Simulation summary

formula	system	theory	remark	result
SeO₂(100)/ZrSiO₄(110)	-	r2SCAN+rVV10	-	work of separation 0.48 J/m^2; shortest interatomic distance across the interface 2.30 angstrom; dipole potential step across the interface -0.29 eV
Sr₃Nb on top of a-Al₂O₃	-	r2SCAN	a learned potential made the glass; this method failed a lab check: effective work function on HfO₂	effective work function of the metal on the dielectric 3.291 eV
TaN(101̄0) (tungsten carbide type) covered by Ni(111)	-	r2SCAN+rVV10	-	work of separation 2.95 J/m^2; work of adhesion (capped at twice the metal surface energy) 2.95 J/m^2; Young contact angle θ_Y 79 deg; metal–substrate distance 1.83 angstrom
P41212 Ti5Si4(001) on P-4m2 HgCdTe2(001) [zincblende (100)]	-	r2SCAN+rVV10	-	shortest interatomic distance across the interface 2.66 angstrom; dipole potential step across the interface -1.13 eV
Rb₂O(111)/Y₂S₃(101̄)	-	r2SCAN+rVV10	-	work of separation 1.03 J/m^2; shortest interatomic distance across the interface 2.00 angstrom; dipole potential step across the interface -2.08 eV
Fd-3m TiW(100) [bcc (100)] on Fm-3m TiN(100)	-	r2SCAN+rVV10	-	work of separation 2.47 J/m^2; shortest interatomic distance across the interface 2.05 angstrom; contact potential difference Φ(film) − Φ(substrate) 1.02 eV
K/AlP(001) metal-semiconductor junction	-	r2SCAN	-	interfacial energy σ 0.33 J/m^2
amorphous Hf0.6Mg0.4O1.6 on monolayer WS2	-	dielectric-dependent PBE0	a learned potential made the glass; this method failed its lab check	computed dielectric film band gap (E_g) 6.237 eV
trigonal La₂O₃(0001) covered by LiI(110)	-	r2SCAN+rVV10 with HSE06 band edges	-	VBO (film relative to the substrate) 0.78 eV; CBO (film relative to the substrate) 0.47 eV
antimony occupying the arsenic site at the boundary between the Al₀.₂₅Ga₀.₇₅As layer and the underlying GaAs(001)	1.56×10¹⁴ cm⁻²	r2SCAN	-	site energy when replacing arsenic in the interior of GaAs, with the main interface site taken as zero 0.00 eV; energy change on moving the impurity from the main interface site to the arsenic site in the eighth atomic layer of GaAs 0.00 eV; energy to move the impurity from the main interface site to the As site in the fourth atomic layer of GaAs 0.00 eV; energy difference ΔE (As site in the 2nd GaAs atomic plane minus main interfacial site) 0.00 eV; energy difference ΔE for As-site substitution in the first Al₀.₂₅Ga₀.₇₅As atomic layer, measured from the main interface site 0.08 eV; site energy when replacing arsenic in the interior of Al₀.₂₅Ga₀.₇₅As, with the main interface site taken as zero 0.08 eV
hexagonal C(0001)/SnO₂(100)	-	r2SCAN+rVV10	-	shortest interatomic distance across the interface 3.00 angstrom; dipole potential step across the interface -2.01 eV
Mo(110) on NaTaO3(120) (orthorhombic perovskite structure)	-	r2SCAN+rVV10	this method failed a lab check: a work of adhesion's change between two substrates	work of separation 1.63 J/m^2; work of adhesion (capped at twice the metal surface energy) 1.63 J/m^2; Young contact angle θ_Y 121 deg